| compound | symmetry | method | result |
|---|---|---|---|
| LaI2Cl | Cmcm | r2SCAN+rVV10 | La 5d PDOS per atom integrated over occupied states 1.7; La 4f PDOS per atom integrated over occupied states 0.2; DOS-weighted average of E − E_VBM over occupied La 4f states -1.46 eV; I 5p PDOS per atom integrated over occupied states 5.3; DOS-weighted average of E − E_VBM over occupied I 5p states -1.43 eV; Cl 3p PDOS per atom integrated over occupied states 5.4 |
| Bi2CoGaO6 | Cm, #8 | r2SCAN+U | Ga 4s PDOS per atom integrated over occupied states 0.5; DOS-weighted average of E − E_VBM over occupied Ga 4s states -5.86 eV; Ga 4p PDOS per atom integrated over occupied states 0.7; DOS-weighted average of E − E_VBM over occupied Ga 4p states -3.97 eV; O 2p PDOS per atom integrated over occupied states 5.0; DOS-weighted average of E − E_VBM over occupied O 2p states -2.77 eV |
| Ca2MgCu2 | Immm, #71 | r²SCAN | Cu 3d PDOS per atom integrated over occupied states 9.9; centre of gravity of the occupied Cu 3d states with respect to the Fermi energy -2.98 eV |
| La9Sn3C2 | P-3m1 | r²SCAN | La 5d PDOS per atom integrated over occupied states 2.1; centre of gravity of the occupied La 5d states with respect to the Fermi energy -1.81 eV; La 4f PDOS per atom integrated over occupied states 0.2; centre of gravity of the occupied La 4f states with respect to the Fermi energy -1.55 eV; Sn 5s PDOS per atom integrated over occupied states 1.4; centre of gravity of the occupied Sn 5s states with respect to the Fermi energy -7.14 eV |
| Ti3AlO | Cmcm, #63 | r²SCAN | Ti 3d PDOS per atom integrated over occupied states 2.9; centre of gravity of the occupied Ti 3d states with respect to the Fermi energy -1.70 eV; Al 3p PDOS per atom integrated over occupied states 2.5; centre of gravity of the occupied Al 3p states with respect to the Fermi energy -2.57 eV; O 2p PDOS per atom integrated over occupied states 4.9; centre of gravity of the occupied O 2p states with respect to the Fermi energy -7.62 eV |
| K3Tl3CaBr8 | R-3m, #166 | r2SCAN+rVV10 | K 3p PDOS per atom integrated over occupied states 6.0; DOS-weighted average of E − E_VBM over occupied K 3p states -12.27 eV; Tl 6s PDOS per atom integrated over occupied states 2.0; DOS-weighted average of E − E_VBM over occupied Tl 6s states -3.34 eV; Tl 6p PDOS per atom integrated over occupied states 0.8; Br 4p PDOS per atom integrated over occupied states 5.6 |
| Ta8VC4S8 | R-3m, #166 | r²SCAN | Ta 5d PDOS per atom integrated over occupied states 3.8; V 3d PDOS per atom integrated over occupied states 3.8; centre of gravity of the occupied V 3d states with respect to the Fermi energy -1.87 eV; C 2p PDOS per atom integrated over occupied states 3.4; centre of gravity of the occupied C 2p states with respect to the Fermi energy -5.11 eV; S 3p PDOS per atom integrated over occupied states 4.5 |
| K3Tl2AcO6 | C2/m | r²SCAN | Ac 6d PDOS per atom integrated over occupied states 1.1; DOS-weighted average of E − E_VBM over occupied Ac 6d states -2.06 eV; Ac 5f PDOS per atom integrated over occupied states 0.5; DOS-weighted average of E − E_VBM over occupied Ac 5f states -1.53 eV; O 2p PDOS per atom integrated over occupied states 4.9; DOS-weighted average of E − E_VBM over occupied O 2p states -1.28 eV |